First-principles data

Crystal & Space group & System & Method & Largest spin moment on one atom [μB] \\
\hline
rhombohedral FeO₃Sb & No. 161 & collinear AFM, moments changing sign from one (0001) plane to the next & r²SCAN & 3.910 \\